[VF4(H2O)2]- (solvent: water), octahedral, triplet / ωB97M-V/SMD//B3LYP-D4 with no outer waters / WBI(V–F) 0.51 / WBI(V–OH₂) 0.22
[VOF(H2O)4]+ (solvent: water), distorted octahedral, doublet / ωB97M-V/SMD//B3LYP-D4 with no outer waters / WBI(V–F) 0.58 / WBI for the terminal V–oxo bond 2.09 / minimum V–water Wiberg bond order 0.16 / largest V–O(water) Wiberg bond index 0.33